| Crystal | Symmetry | System | Functional | Remark | Result |
|---|---|---|---|---|---|
| Na₂ZnGeSeS₃ | Cm | keeping the Na₂ZnSnSeS₃ lattice | PBEsol | doubtful | total (electronic + ionic) dielectric constant 8.4 |
| V₆PdSb | Pm3̄ | - | rSCAN | - | average DOS within approximately ±0.2 eV of the Fermi level 1.090 states/eV per atom; near-EF spin polarization 2.10 %; highest spin moment of any atom 0.383 μ_B |
| Ta₂NbPd | P4/mmm | - | HSE06 | - | formation energy -0.15 eV atom⁻¹ |
| CdAg₂TiS₄ | I4̄ | - | r2SCAN | - | formation energy -0.81 eV atom⁻¹ |